According to PBE, Na3SbSe3 (P213) has a computed minimum direct energy gap of 2.074 eV. According to r2SCAN, HfTi2NbSi4 (Pmmm) has a theoretical density of 6.398 g/cm³, a mean nearest-neighbor separation of 2.620 Å, a unit-cell parameter a of 3.656 Å, a unit cell dimension b of 4.497 Å, a lattice constant c of 7.567 Å and an average distance from the Nb site to its 12 nearest neighbors of 2.808 Å.